* alpha-quartz silica, carbon dopant on a silicon site (C_Si), charge state 0, C2 symmetry: r2SCAN average distance between the defect C atom and 4 neighboring O atoms 1.391 Å, total spin moment m_spin 0 Bohr magnetons